Relaxed structures from a DFT study of an N dangling bond (backed by two Si and one Ga) near the interface of Si3N4 on the polar faces of Al0.25Ga0.75N

They can include metastable forms and reference structures, such as a clean host or a free molecule. Learned potentials proposed many of the starting structures, and made any amorphous part.

A periodic cell (Al20Ga55H20N146Si50, charge +1), relaxed in r2SCAN:
291
Lattice="11.4786 0 0 -0.4415 11.4701 0 -0.3003 -0.2072 23.7841" pbc="T T T"
H 7.289 10.331 0.02
N 10.197 1.196 0.48
N 0.042 6.632 0.538
N 9.172 4.404 0.678
N 6.991 1.982 0.785
N 3.834 2.712 0.835
N 0.749 3.519 0.843
N 6.089 5.025 0.761
N 2.129 8.901 0.844
N 10.567 9.684 0.823
N 4.307 11.079 0.777
N 3.103 5.806 0.947
N 8.306 7.375 0.917
N 5.247 8.045 0.91
N 1.64 0.418 0.952
N 7.472 10.426 1.008
Ga 8.743 2.498 1.245
Ga 10.142 7.861 1.329
Al 9.253 10.969 1.318
Ga 6.539 0.28 1.426
Ga 3.364 0.893 1.444
Al 0.407 1.677 1.36
Ga 5.69 3.19 1.4
Ga 10.951 4.874 1.397
Ga 7.836 5.576 1.438
Al 4.766 6.273 1.447
Ga 1.794 7.052 1.372
Al 0.844 10.19 1.419
Ga 2.582 4.098 1.456
Ga 6.989 8.636 1.543
Ga 3.906 9.332 1.5
N 9.234 10.945 3.236
N 0.367 1.761 3.278
N 8.797 2.524 3.255
N 10.972 4.856 3.31
N 10.11 7.853 3.291
N 0.87 10.086 3.333
N 6.534 0.216 3.376
N 3.5 0.962 3.392
N 5.667 3.331 3.361
N 2.585 4.064 3.407
N 7.831 5.558 3.364
N 4.831 6.342 3.372
N 1.745 7.124 3.373
N 3.906 9.332 3.427
N 6.953 8.625 3.453
Ga 1.695 0.454 3.926
Ga 10.105 1.25 3.942
Ga 7.005 2.024 3.93
Ga 9.208 4.299 3.945
Al 3.05 5.84 3.921
Ga 10.555 9.659 3.93
Ga 3.909 2.761 3.992
Ga 0.812 3.528 3.961
Al 6.094 5.07 3.97
Ga -0.024 6.621 3.986
Ga 8.339 7.355 3.972
Al 5.224 8.091 4.019
Al 2.148 8.867 4.002
Ga 7.463 10.444 3.97
Ga 4.353 11.154 4.041
N 1.714 0.476 5.909
N 10.11 1.241 5.897
N 7 1.976 5.908
N 3.906 2.761 5.944
N 0.787 3.56 5.919
N 9.264 4.321 5.898
N 6.116 5.064 5.858
N 3.01 5.86 5.852
N -0.017 6.579 5.94
N 8.345 7.383 5.912
N 5.201 8.153 5.905
N 2.183 8.872 5.91
N 10.548 9.669 5.883
N 7.432 10.475 5.926
N 4.385 11.148 6.002
Al 6.564 0.233 6.536
Ga 8.779 2.52 6.504
Ga 5.683 3.282 6.525
Ga 2.58 4.069 6.517
Al 10.997 4.823 6.511
Ga 7.885 5.581 6.488
Ga 4.785 6.341 6.516
Al 1.734 7.115 6.49
Ga 10.125 7.891 6.528
Ga 6.989 8.665 6.51
Al 3.908 9.391 6.541
Ga 0.842 10.158 6.55
Ga 9.222 10.93 6.544
Ga 3.474 0.975 6.58
Ga 0.397 1.755 6.551
N 8.781 2.53 8.449
N 11.015 4.818 8.407
N 7.839 5.587 8.425
N 1.745 7.126 8.384
N 6.56 0.25 8.453
N 0.438 1.719 8.526
N 5.646 3.319 8.489
N 2.627 4.028 8.486
N 4.839 6.349 8.481
N 10.121 7.934 8.473
N 6.959 8.66 8.46
N 3.944 9.375 8.451
N 0.859 10.208 8.529
N 9.224 10.931 8.498
N 3.457 1.011 8.583
Ga 9.22 4.349 9.002
Al 6.124 5.069 9.042
Ga -0.023 6.629 9.021
Ga 8.331 7.391 9.012
Al 5.241 8.119 9.04
Ga 10.104 1.249 9.104
Ga 7.003 2.044 9.072
Al 3.922 2.795 9.09
Ga 0.852 3.539 9.119
Ga 3.033 5.841 9.082
Ga 2.168 8.883 9.121
Ga 7.446 10.44 9.108
Ga 4.373 11.157 9.107
Al 1.72 0.467 9.152
Ga 10.569 9.712 9.197
N 9.219 4.369 10.919
N 6.14 5.049 10.938
N 0.003 6.673 10.944
N 8.355 7.426 10.924
N 5.222 8.125 10.93
N 10.09 1.308 11.037
N 7.07 2.073 11.04
N 3.927 2.797 11.015
N 2.976 5.865 11.033
N 1.709 0.468 11.105
N 0.829 3.517 11.122
N 2.21 8.842 11.095
N 7.432 10.462 11.077
N 10.581 9.776 11.212
N 4.372 11.106 11.168
Ga 3.492 1.001 11.52
Al 8.834 2.63 11.518
Ga 10.982 4.9 11.517
Ga 4.792 6.31 11.541
Al 0.352 1.733 11.641
Ga 5.7 3.297 11.645
Ga 7.882 5.659 11.568
Ga 10.116 7.927 11.605
Ga 6.998 8.637 11.565
Al 3.949 9.286 11.645
Ga 6.596 0.32 11.668
Al 1.684 7.097 11.673
Ga 2.593 4.093 11.768
Ga 9.162 11.037 11.835
Ga 0.944 10.118 11.891
H 0.243 1.511 13.213
N 8.997 2.975 13.314
H 3.787 1.183 13.377
N 10.804 5.208 13.447
N 4.973 6.166 13.443
N 8.077 5.793 13.485
N 1.404 7.153 13.544
N 10.008 7.82 13.495
N 6.985 8.322 13.461
N 8.951 0.015 13.636
N 2.941 4.267 13.647
N 4.07 8.74 13.588
N 6.287 0.623 13.675
N 5.481 3.217 13.708
N 1.58 9.837 13.829
H -0.017 4.528 13.86
Si 9.149 4.578 13.916
H 6.455 3.3 14.011
Si 8.411 7.434 14.005
Si -0.206 6.838 14.116
Si 5.494 7.649 14.051
H 4.21 9.64 14.069
Si 4.537 4.715 14.186
Si 8.917 1.627 14.331
H 0.43 2.605 14.275
Si 2.375 8.34 14.328
Si 4.886 1.507 14.434
Si 7.069 11.105 14.508
N 7.205 1.341 14.895
N 0.539 3.338 14.991
Si 2.156 3.859 15.085
Si 0.851 10.574 15.12
N 1.44 0.789 15.373
N 3.474 2.564 15.588
N 9.187 4.312 15.579
N 10.647 10.557 15.564
N 10.014 1.792 15.692
N 8.467 7.852 15.716
N 4.511 0.325 15.789
N 5.683 7.621 15.761
N 6.529 10.138 15.755
N 4.663 4.787 15.92
N -0.381 6.772 15.867
Si 10.574 3.408 15.999
N 2.794 8.016 16.01
Si -0.218 0.728 16.099
Si 2.907 1.074 16.215
H 9.061 5.111 16.187
N 1.932 5.188 16.231
Si 7.03 8.552 16.303
Si 4.546 3.296 16.815
Si 9.813 7.575 16.752
Si 4.358 7.88 16.756
N 1.313 10.042 16.772
Si 5.215 10.812 16.768
H 6.394 1.981 16.883
Si 3.421 5.35 17.043
Si 0.475 5.7 16.997
Si -0.351 10.172 17.178
N 11.044 4.155 17.447
N 4.246 9.512 17.412
N 5.688 2.302 17.542
Si 2.505 9.134 17.468
H 6.806 6.03 17.679
N 2.464 1.367 17.809
N 10.325 8.882 17.817
N -0.187 0.3 17.853
N 9.395 6.412 17.932
N 4.037 6.648 17.947
N 6.832 0.083 17.999
N 3.469 3.927 17.988
N 7.08 8.745 18.005
H 1.748 0.728 18.138
N 0.605 6.696 18.433
H 8.682 2.12 18.591
Si 7.922 5.971 18.637
Si 7.357 10.333 18.732
Si 2.639 2.718 18.814
Si 10.042 3.855 18.896
Si 5.904 1.24 19.002
N 9.617 2.178 18.984
N 8.339 4.403 19.178
Si 10.56 6.484 19.221
N 2.09 8.816 19.194
Si 10.335 0.659 19.287
N 8.959 10.642 19.365
Si 10.099 9.268 19.509
Si 6.491 8.099 19.574
Si 4.264 6.248 19.68
N 4.964 -0.088 19.798
N 1.28 3.009 19.841
Si 1.596 7.231 19.79
N 10.911 4.945 19.923
N 3.81 2.276 19.958
N 5.41 4.87 19.996
N 2.557 5.82 20.121
N 7.49 6.835 20.093
N 4.881 7.894 20.118
N 6.394 2.451 20.206
N 9.893 7.739 20.173
N 6.621 9.732 20.169
Si 7.102 4.024 20.284
N 2.125 0.298 20.37
Si 1.704 10.041 20.438
Si 1.101 4.632 20.478
N -0.041 9.868 20.459
Si 3.759 0.717 20.647
Si 4.89 3.34 20.607
Si 4.768 9.711 20.659
Si 1.111 1.57 20.925
N 10.972 0.91 21.004
H -0.401 10.679 20.979
Si 8.686 7.346 21.323
N 0.702 7.341 21.406
H 0.163 8.208 21.362
N 3.129 9.862 21.527
Si 7.25 10.073 21.771
N 8.357 0.262 22.021
N 7.34 4.3 22.024
N 0.761 4.813 22.187
N 9.54 6.01 22.217
N 8.194 8.723 22.167
N 4.066 0.929 22.323
N 4.504 3.626 22.26
N 5.52 10.128 22.258
H 7.554 0.803 22.367
Si 9.796 1.24 22.384
N 1.658 2.278 22.403
N 10.101 3.018 22.381
H 5.462 6.121 22.375
Si -0.17 6.229 22.505
Si 8.951 4.387 22.686
Si 5.759 4.736 22.792
Si 4.045 10.817 22.812
Si 3.417 2.398 22.9
Si 0.361 3.335 22.905
H 1.905 8.679 23.607
H 10.225 9.459 23.583
H 7.947 7.334 23.691
H 4.976 7.902 23.673

A periodic cell (Al20Ga55H20N146Si50, net moment 1 μB), relaxed in r2SCAN:
291
Lattice="11.4786 0 0 -0.4415 11.4701 0 -0.3003 -0.2072 23.7841" pbc="T T T"
H 7.275 10.326 0.015
N 10.196 1.202 0.476
N 0.04 6.634 0.54
N 9.172 4.409 0.677
N 6.99 1.983 0.781
N 3.834 2.716 0.832
N 0.748 3.523 0.842
N 6.091 5.029 0.761
N 2.125 8.901 0.839
N 10.563 9.684 0.817
N 4.306 11.081 0.772
N 1.637 0.419 0.947
N 3.101 5.807 0.945
N 8.303 7.375 0.914
N 5.243 8.045 0.905
N 7.467 10.426 1.001
Ga 8.742 2.5 1.24
Ga 10.139 7.861 1.327
Al 9.249 10.971 1.309
Ga 6.536 0.28 1.421
Ga 3.361 0.896 1.435
Al 0.404 1.68 1.355
Ga 5.689 3.192 1.395
Ga 10.949 4.875 1.397
Ga 7.836 5.576 1.44
Al 4.764 6.272 1.444
Ga 1.79 7.051 1.37
Al 0.84 10.191 1.412
Ga 2.58 4.098 1.454
Ga 6.987 8.636 1.537
Ga 3.902 9.334 1.492
N 9.227 10.941 3.228
N 0.359 1.757 3.272
N 8.791 2.519 3.25
N 10.965 4.85 3.309
N 10.103 7.847 3.288
N 0.862 10.08 3.324
N 6.527 0.21 3.37
N 3.493 0.958 3.384
N 5.662 3.325 3.355
N 2.578 4.059 3.404
N 7.826 5.552 3.363
N 4.826 6.334 3.368
N 1.737 7.117 3.369
N 6.948 8.618 3.446
N 3.898 9.325 3.419
Ga 1.686 0.449 3.92
Ga 10.097 1.244 3.939
Ga 6.999 2.018 3.929
Ga 9.202 4.291 3.947
Al 3.043 5.833 3.921
Ga 10.546 9.653 3.927
Ga 3.904 2.757 3.988
Ga 0.805 3.522 3.962
Al 6.088 5.062 3.97
Ga -0.033 6.615 3.988
Ga 8.332 7.348 3.973
Al 5.218 8.083 4.012
Al 2.138 8.86 3.995
Ga 7.456 10.438 3.966
Ga 4.346 11.148 4.035
N 3.001 5.849 5.848
N 1.698 0.464 5.898
N 10.098 1.231 5.891
N 6.99 1.963 5.901
N 3.897 2.752 5.935
N 0.776 3.55 5.918
N 9.254 4.306 5.897
N 6.108 5.049 5.855
N -0.029 6.566 5.939
N 8.336 7.367 5.91
N 5.192 8.136 5.894
N 2.167 8.858 5.899
N 10.536 9.658 5.878
N 7.423 10.462 5.918
N 4.372 11.135 5.991
Al 6.553 0.219 6.533
Ga 8.765 2.505 6.511
Ga 5.675 3.266 6.531
Ga 2.57 4.057 6.52
Al 10.984 4.809 6.518
Ga 7.876 5.565 6.495
Ga 4.777 6.325 6.517
Al 1.722 7.101 6.49
Ga 10.114 7.881 6.533
Ga 6.98 8.652 6.508
Al 3.895 9.371 6.527
Ga 0.828 10.147 6.548
Ga 9.211 10.92 6.546
Ga 3.457 0.966 6.569
Ga 0.383 1.744 6.553
N 6.543 0.226 8.439
N 8.763 2.509 8.45
N 10.996 4.799 8.412
N 7.829 5.562 8.428
N 1.73 7.104 8.38
N 3.926 9.339 8.423
N 0.417 1.707 8.523
N 5.636 3.294 8.491
N 2.614 4.013 8.484
N 4.83 6.322 8.476
N 10.108 7.92 8.473
N 6.947 8.636 8.451
N 0.841 10.192 8.522
N 9.209 10.919 8.494
N 3.43 1.001 8.553
Ga 9.203 4.32 9.026
Ga -0.039 6.612 9.026
Ga 8.318 7.368 9.017
Al 5.228 8.095 9.033
Al 1.701 0.453 9.147
Ga 10.085 1.235 9.121
Ga 6.99 2.01 9.094
Al 3.908 2.774 9.09
Ga 0.839 3.524 9.129
Al 6.114 5.042 9.052
Ga 3.023 5.824 9.088
Ga 2.152 8.864 9.116
Ga 7.432 10.418 9.11
Ga 4.338 11.132 9.069
Ga 10.55 9.704 9.211
N 9.199 4.327 10.942
N 6.132 5.01 10.946
N -0.012 6.652 10.945
N 8.345 7.391 10.922
N 5.21 8.093 10.917
N 10.078 1.298 11.048
N 3.915 2.77 11.011
N 2.969 5.846 11.035
N 1.681 0.452 11.092
N 7.052 2.007 11.059
N 0.821 3.503 11.126
N 2.183 8.816 11.084
N 7.417 10.427 11.063
N 4.295 11.057 11.052
N 10.552 9.771 11.221
Ga 3.469 0.966 11.504
Ga 10.965 4.879 11.529
Al 8.808 2.585 11.581
Ga 7.871 5.63 11.592
Ga 4.788 6.28 11.554
Ga 10.1 7.914 11.605
Ga 6.988 8.61 11.567
Al 3.929 9.259 11.619
Ga 6.511 0.219 11.652
Al 0.339 1.72 11.65
Ga 5.696 3.245 11.651
Al 1.671 7.077 11.675
Ga 2.592 4.072 11.781
Ga 0.924 10.102 11.888
Ga 9.112 11.048 11.882
H 0.259 1.518 13.226
H 3.696 1.209 13.37
N 9.001 2.971 13.37
N 6.98 8.269 13.441
N 6.058 0.245 13.498
N 10.809 5.215 13.451
N 8.085 5.778 13.504
N 4.998 6.117 13.451
N 1.406 7.157 13.546
N 10.003 7.818 13.492
N 8.899 0.103 13.649
N 2.963 4.26 13.648
N 4.069 8.703 13.56
N 5.496 3.113 13.721
N 1.586 9.84 13.823
H -0.005 4.541 13.868
Si 9.163 4.577 13.946
H 6.473 3.175 14.032
Si 8.406 7.428 14.005
Si 5.5 7.618 14.042
H 4.263 9.62 13.992
Si -0.205 6.847 14.115
Si 4.566 4.66 14.197
Si 4.963 1.311 14.284
H 0.457 2.642 14.291
Si 2.389 8.345 14.32
Si 8.981 1.659 14.458
Si 6.958 11.325 14.505
N 0.565 3.396 14.983
Si 2.179 3.89 15.104
Si 0.874 10.583 15.123
N 7.443 1.443 15.279
N 1.48 0.794 15.377
N 9.238 4.339 15.609
N 10.669 10.589 15.569
N 3.389 2.66 15.659
N 8.471 7.881 15.709
N 6.527 10.203 15.722
N 4.521 0.377 15.776
N 10.135 1.836 15.751
N 5.698 7.655 15.751
N 4.698 4.801 15.929
N -0.371 6.803 15.87
Si 10.637 3.453 16.022
N 2.815 8.039 16.006
Si -0.141 0.749 16.133
Si 2.931 1.139 16.204
H 9.097 5.132 16.219
N 1.958 5.242 16.233
Si 7.036 8.629 16.26
Si 9.809 7.597 16.746
Si 4.38 7.912 16.747
Si 5.231 10.842 16.749
Si 4.532 3.309 16.817
N 1.317 10.035 16.771
H 6.381 2.018 16.866
Si 3.449 5.376 17.042
Si 0.506 5.747 17.001
Si -0.341 10.177 17.176
N 4.256 9.546 17.409
N 5.67 2.313 17.548
N -0.385 4.2 17.47
Si 2.522 9.151 17.465
H 6.814 6.042 17.674
N 2.508 1.372 17.823
N 10.323 8.898 17.819
N -0.148 0.297 17.877
N 9.403 6.433 17.931
N 4.061 6.679 17.944
N 6.844 0.108 18.005
N 3.483 3.973 18.02
N 7.087 8.781 17.982
H 1.872 0.682 18.2
N 0.615 6.733 18.444
H 8.766 2.133 18.466
Si 7.93 5.988 18.631
Si 7.369 10.36 18.723
Si 2.647 2.745 18.811
Si 10.067 3.881 18.901
Si 5.919 1.263 18.988
N 9.644 2.2 18.976
N 8.355 4.424 19.184
Si 10.567 6.511 19.217
N 2.106 8.839 19.199
Si 10.357 0.676 19.282
N 8.97 10.665 19.369
Si 6.5 8.127 19.547
Si 10.107 9.29 19.508
Si 4.276 6.273 19.672
N 4.971 -0.061 19.8
N 1.278 3.031 19.839
Si 1.607 7.258 19.798
N 10.921 4.978 19.934
N 3.791 2.31 19.988
N 5.422 4.897 20.007
N 2.568 5.85 20.131
N 7.496 6.863 20.081
N 4.894 7.92 20.112
N 6.392 2.473 20.204
N 9.901 7.761 20.177
N 6.632 9.754 20.161
Si 7.111 4.039 20.279
N 2.134 0.315 20.378
Si 1.714 10.059 20.441
Si 1.112 4.655 20.477
N -0.031 9.881 20.468
Si 3.769 0.744 20.646
Si 4.893 3.366 20.605
Si 4.779 9.734 20.649
Si 1.12 1.592 20.92
N 10.98 0.931 21.005
H -0.39 10.695 20.982
Si 8.687 7.366 21.316
N 0.707 7.362 21.419
H 0.168 8.228 21.373
N 3.139 9.873 21.53
Si 7.258 10.089 21.762
N 8.364 0.278 22.017
N 7.347 4.312 22.023
N 0.768 4.829 22.19
N 9.54 6.026 22.218
N 8.198 8.739 22.169
N 4.073 0.941 22.327
N 4.513 3.643 22.265
N 5.53 10.146 22.254
H 7.56 0.818 22.36
Si 9.803 1.254 22.375
N 1.665 2.295 22.403
N 10.106 3.034 22.38
H 5.477 6.138 22.385
Si -0.169 6.243 22.502
Si 8.955 4.401 22.684
Si 5.767 4.748 22.79
Si 4.051 10.827 22.805
Si 3.424 2.412 22.895
Si 0.367 3.349 22.902
H 1.9 8.675 23.601
H 10.215 9.455 23.576
H 7.947 7.33 23.687
H 4.973 7.9 23.668

A periodic cell (Al20Ga55H20N146Si50, charge +1), relaxed in HSE06:
291
Lattice="11.4786 0 0 -0.4415 11.4701 0 -0.3003 -0.2072 23.7841" pbc="T T T"
H 7.315 10.328 0.023
N 10.199 1.196 0.48
N 0.041 6.632 0.532
N 9.172 4.405 0.676
N 6.994 1.981 0.806
N 3.835 2.711 0.832
N 0.751 3.52 0.842
N 6.089 5.025 0.758
N 10.57 9.685 0.836
N 4.309 11.075 0.772
N 8.309 7.377 0.92
N 5.248 8.045 0.919
N 2.128 8.903 0.855
N 1.642 0.417 0.969
N 3.102 5.807 0.968
N 7.476 10.424 1.013
Ga 8.746 2.499 1.248
Ga 10.144 7.862 1.335
Al 9.257 10.971 1.329
Ga 6.542 0.275 1.427
Ga 3.369 0.893 1.445
Al 0.409 1.678 1.364
Ga 5.69 3.192 1.401
Ga 10.952 4.875 1.392
Ga 7.835 5.577 1.436
Ga 1.791 7.054 1.375
Al 0.845 10.192 1.436
Ga 2.583 4.095 1.459
Al 4.767 6.272 1.454
Ga 6.991 8.635 1.549
Ga 3.907 9.332 1.505
N 9.235 10.946 3.244
N 0.368 1.763 3.282
N 8.8 2.525 3.258
N 10.972 4.857 3.307
N 10.11 7.852 3.296
N 0.871 10.086 3.345
N 6.534 0.214 3.379
N 3.505 0.963 3.393
N 5.668 3.331 3.363
N 2.585 4.061 3.409
N 7.832 5.558 3.363
N 4.834 6.342 3.378
N 1.742 7.125 3.376
N 3.907 9.334 3.432
N 6.955 8.625 3.458
Ga 1.699 0.457 3.925
Ga 10.106 1.251 3.944
Ga 7.007 2.023 3.928
Ga 9.21 4.299 3.946
Al 3.05 5.84 3.917
Ga 10.555 9.657 3.935
Ga 3.911 2.763 3.995
Ga 0.811 3.532 3.962
Al 6.096 5.069 3.973
Ga -0.024 6.62 3.99
Ga 8.338 7.354 3.976
Al 5.224 8.092 4.023
Al 2.151 8.865 4.006
Ga 7.462 10.445 3.974
Ga 4.356 11.153 4.045
N 1.716 0.476 5.911
N 10.111 1.241 5.899
N 7.001 1.977 5.908
N 3.907 2.76 5.947
N 0.788 3.56 5.92
N 9.264 4.321 5.899
N 6.117 5.064 5.861
N 3.012 5.859 5.852
N -0.017 6.579 5.943
N 8.346 7.382 5.916
N 5.203 8.152 5.909
N 2.184 8.872 5.914
N 10.548 9.668 5.888
N 7.434 10.474 5.93
N 4.385 11.149 6.005
Al 6.566 0.233 6.538
Ga 0.398 1.755 6.55
Ga 8.779 2.519 6.505
Ga 5.683 3.281 6.525
Ga 2.58 4.069 6.516
Al 10.998 4.822 6.513
Ga 7.886 5.581 6.49
Ga 4.785 6.341 6.514
Al 1.736 7.112 6.49
Ga 10.125 7.891 6.532
Ga 6.989 8.666 6.513
Al 3.911 9.389 6.542
Ga 0.843 10.159 6.549
Ga 9.222 10.931 6.547
Ga 3.474 0.975 6.582
N 8.781 2.53 8.45
N 11.015 4.817 8.409
N 7.84 5.586 8.427
N 1.745 7.125 8.385
N 6.562 0.25 8.455
N 0.437 1.719 8.525
N 5.647 3.319 8.489
N 2.627 4.029 8.484
N 4.839 6.348 8.48
N 10.12 7.933 8.476
N 6.96 8.66 8.463
N 3.946 9.374 8.453
N 0.859 10.207 8.527
N 9.223 10.93 8.501
N 3.459 1.01 8.587
Ga 9.22 4.347 9.002
Al 6.124 5.069 9.043
Ga -0.023 6.628 9.02
Ga 8.33 7.39 9.014
Al 5.242 8.117 9.04
Al 1.718 0.465 9.148
Ga 10.104 1.248 9.102
Ga 7.004 2.044 9.073
Al 3.922 2.798 9.089
Ga 0.854 3.538 9.117
Ga 3.034 5.84 9.082
Ga 2.169 8.882 9.118
Ga 7.446 10.44 9.111
Ga 4.377 11.155 9.105
Ga 10.57 9.712 9.199
N 9.22 4.368 10.919
N 6.139 5.047 10.94
N 0.002 6.671 10.945
N 8.354 7.425 10.926
N 5.223 8.123 10.931
N 10.09 1.307 11.034
N 7.069 2.072 11.041
N 3.926 2.797 11.015
N 2.976 5.864 11.033
N 1.709 0.464 11.099
N 0.83 3.517 11.117
N 2.209 8.842 11.092
N 7.43 10.461 11.082
N 10.58 9.775 11.214
N 4.376 11.105 11.168
Ga 3.492 0.997 11.492
Al 8.835 2.629 11.516
Ga 10.984 4.897 11.516
Ga 4.792 6.308 11.542
Al 0.353 1.734 11.632
Ga 5.699 3.296 11.645
Ga 7.882 5.657 11.567
Ga 10.115 7.924 11.607
Ga 6.998 8.635 11.568
Al 3.947 9.283 11.64
Ga 6.598 0.321 11.679
Al 1.682 7.097 11.672
Ga 2.592 4.092 11.767
Ga 9.161 11.038 11.834
Ga 0.944 10.117 11.888
H 0.253 1.504 13.204
N 9.002 2.974 13.31
H 3.791 1.181 13.385
N 10.809 5.204 13.447
N 4.977 6.157 13.444
N 8.081 5.787 13.482
N 1.399 7.157 13.544
N 10.003 7.812 13.495
N 6.982 8.314 13.464
N 8.95 0.016 13.635
N 2.938 4.269 13.648
N 4.066 8.73 13.586
N 6.302 0.647 13.692
N 5.475 3.213 13.714
N 1.578 9.836 13.828
H -0.018 4.525 13.864
Si 9.157 4.576 13.909
H 6.446 3.297 14.02
Si 8.408 7.425 14.006
Si 5.491 7.641 14.049
Si -0.21 6.834 14.114
H 4.208 9.628 14.064
Si 4.53 4.71 14.188
Si 8.917 1.629 14.328
H 0.44 2.601 14.287
Si 2.372 8.341 14.326
Si 4.882 1.513 14.433
Si 7.072 11.109 14.511
N 7.201 1.343 14.871
N 0.545 3.336 14.996
Si 2.162 3.861 15.091
Si 0.856 10.574 15.122
N 1.442 0.788 15.375
N 3.471 2.567 15.585
N 9.193 4.31 15.571
N 10.654 10.56 15.565
N 10.02 1.792 15.685
N 8.464 7.849 15.716
N 4.514 0.336 15.79
N 5.681 7.622 15.759
N 6.527 10.141 15.754
N 4.649 4.785 15.922
N -0.386 6.768 15.863
Si 10.576 3.407 15.994
N 2.793 8.018 16.01
Si -0.213 0.729 16.095
Si 2.908 1.077 16.215
H 9.067 5.105 16.181
N 1.926 5.187 16.237
Si 7.027 8.554 16.297
Si 4.535 3.295 16.815
Si 9.812 7.573 16.75
Si 4.358 7.883 16.753
N 1.314 10.045 16.77
Si 5.215 10.818 16.768
H 6.379 1.972 16.88
Si 3.413 5.351 17.046
Si 0.464 5.698 16.996
Si -0.349 10.175 17.177
N 11.038 4.159 17.443
N 4.242 9.515 17.402
N 5.673 2.296 17.538
Si 2.505 9.133 17.461
H 6.806 6.04 17.683
N -0.185 0.301 17.85
N 2.458 1.373 17.806
N 10.325 8.882 17.811
N 9.398 6.411 17.932
N 4.034 6.652 17.945
N 6.818 0.087 17.998
N 3.468 3.93 17.994
N 7.075 8.75 18
H 1.734 0.74 18.126
N 0.601 6.697 18.427
Si 7.926 5.976 18.638
H 8.662 2.134 18.672
Si 7.349 10.339 18.726
Si 2.644 2.715 18.818
Si 10.043 3.863 18.891
Si 5.884 1.248 19
N 9.626 2.186 18.98
N 8.341 4.41 19.182
Si 10.561 6.489 19.222
N 2.091 8.814 19.186
Si 10.338 0.662 19.283
N 8.956 10.647 19.354
Si 10.095 9.272 19.498
Si 6.49 8.102 19.567
Si 4.263 6.252 19.675
N 4.965 -0.091 19.798
N 1.292 3.015 19.847
Si 1.593 7.23 19.778
N 3.825 2.262 19.947
N 10.916 4.949 19.919
N 5.407 4.874 20.005
N 2.555 5.824 20.115
N 7.489 6.837 20.09
N 4.882 7.899 20.111
N 6.396 2.462 20.196
N 9.887 7.746 20.169
N 6.621 9.734 20.164
Si 7.096 4.039 20.283
N 2.123 0.3 20.365
N -0.04 9.872 20.441
Si 1.704 10.042 20.424
Si 1.104 4.64 20.476
Si 3.758 0.705 20.649
Si 4.892 3.337 20.606
Si 4.77 9.717 20.651
Si 1.113 1.574 20.923
N 10.975 0.911 21.004
H -0.396 10.682 20.961
Si 8.681 7.348 21.317
H 0.147 8.196 21.332
N 0.69 7.335 21.385
N 3.132 9.876 21.513
Si 7.251 10.07 21.765
N 8.366 0.254 22.027
N 7.339 4.303 22.022
N 0.759 4.813 22.185
N 9.537 6.01 22.211
N 8.184 8.718 22.166
N 5.52 10.13 22.249
N 4.062 0.927 22.323
N 4.504 3.619 22.257
H 7.562 0.799 22.355
Si 9.802 1.236 22.387
N 1.659 2.278 22.404
N 10.101 3.015 22.386
H 5.45 6.117 22.374
Si -0.177 6.225 22.495
Si 8.951 4.387 22.685
Si 5.756 4.732 22.787
Si 4.048 10.817 22.805
Si 3.415 2.395 22.898
Si 0.359 3.334 22.903
H 1.897 8.691 23.62
H 10.234 9.467 23.598
H 7.954 7.341 23.696
H 4.978 7.895 23.684
